Computed values

Mo(211) surface carrying 12.4 adsorbed bromine atoms per nm², with no termination before adsorption, 0.97 nm^2 surface supercell; r2SCAN+rVV10 (remark: a rebuilt layer, which a real surface needn't reach; r2SCAN+rVV10's magnetism here may be an artefact; this method missed its lab check on level shifts); work function 5.99 eV; change in work function from the unmodified surface 1.79 eV
iodine-doped SnO₂ (space group P42/mnm) with 2.08% of the oxygen substituted (1.1×10²¹ dopant atoms/cm³), neutral dopant array, unrelaxed cell (undoped r2SCAN lattice), site symmetry m, SOC off; TASK on r2SCAN geometries (remark: the same calculation in HSE06 missed its lab check; another form is close in energy, and other methods may prefer it; the Fermi level is uncertain); Fermi level above the valence band edge 3.994 eV; rise of the absorption edge 1.536 eV
molybdenum phosphide (P6̄m2), isolated 1.12 nm thick (101̄0) slab, 8 atomic layers thick, inequivalent surfaces, P-terminated top covered by an ordered oxygen overlayer at 9.7 atoms nm⁻²; r2SCAN; height of O above the film's highest atom 1.16 Å; shortest distance from adsorbed O to P 1.54 Å
monoclinic hafnium dioxide (P2₁/c), Ti–F defect pair (Ti_Hf–Fᵢ), charge -2, spin 1/2, about C1 symmetry, nucleus: Hf with 7 O at 2.01 to 2.32 Å, 3.72 Å from the atom with the most spin; HSE06 (remark: hardly checked against measurements for such a metal; the isotropic part lacks core polarization); isotropic ¹⁷⁷Hf hyperfine coupling a 8.45 MHz; axial ¹⁷⁷Hf hyperfine coupling b (A∥ = a + 2b) 0.48 MHz
polar orthorhombic (Pca21) Hf0.75Zr0.25O2 with Sr on 6.25% of the cation sites and compensating vacancies on 3.12% of the O sites, stress-free, one quasi-random Hf23Zr7Sr2O62 cell, uniform polarization reversal with the polar and spacer layers swapping roles; r2SCAN (remark: not checked against measurements); switching barrier 61.5 meV per formula unit; energy of the reversed state relative to the start, with the dopants left in place 52.8 meV per formula unit; spontaneous polarization (half the charge switched along c) 43.3 μC/cm²
the reaction CH3OH* → CH2OH* + H* on Mo/Si-terminated tetragonal MoSi2(110); RPBE//rev-vdW-DF2 (remark: not checked against measurements); reaction energy (each species adsorbed separately) 0.66 eV
wurtzite GaN (P63mc), As on N's site next to Be on Ga's site, charge 0, Cs symmetry, local vibrational mode: the highest of 2, in a phonon gap; r2SCAN (remark: its lab check passed, but had no case like this); harmonic wavenumber 427 cm-1
the gas-phase protolysis W(NH2)Cl5 + NH3 → W(NH2)2Cl4 + HCl; PW6B95-D3(BJ)//ωB97X-D3(BJ) (remark: the same calculation in ωB97M-V missed its lab check on activation energies); activation enthalpy at 298 K (from separated reactants, singlet path) 37.1 kJ/mol
tetragonal germanium oxide, As–N defect pair (AsGe–NO), lowest-energy configuration for each charge state; DD-r2SCAN (remark: not checked against measurements); relaxation volume (charge +1, Fermi level at the valence band top) 1.0 Å³; relaxation volume (charge +1, Fermi level at the conduction band bottom) 9.4 Å³
Si–O scission in Si(OH)₃-OH(aq) by F⁻(aq), 1 M etchant, 4 more waters treated explicitly, associative channel; r2SCAN-D4/SMD//B3LYP-D4 (remark: this method missed its lab check; the change with temperature is unreliable); log10 of the Eyring rate per bond in s⁻¹ (80 °C, 1 mol/L of etchant) 2.7
reaction HF* → F* + H* on Si-terminated IrSi(011) (axes b < a < c) precovered with 10.2 F per nm², cell cross-section 1.57 nm^2; harmonic transition-state theory on rev-vdW-DF2 (remark: this method missed its lab check on clean surfaces' barriers; the layer has a lower arrangement that the search missed; the surface itself rearranges; counts from the reactant's rearranged layer; the search may have missed a lower arrangement of the layer; may include a further rebuilding of the surface); log10 of the reaction probability per collision from the gas (300 °C, if the layer doesn't block it) -6.5
zinc(II) sulfide (F4̄3m), N_S at the S core of the 30° Shockley partial dislocation, Burgers vector 1/6⟨112⟩, line along ⟨110⟩, glide plane (111), core structure: glide set, unreconstructed, one defect per 15.2 Å of line; r2SCAN (remark: this method missed its lab check in Si; includes the potential of a charged line, which depends on the cell); binding energy to the dislocation (positive if they attract, Fermi level 0.99 eV above the valence band) 0.35 eV; binding energy to the dislocation (positive if they attract, Fermi level 2.47 eV above the valence band) -0.41 eV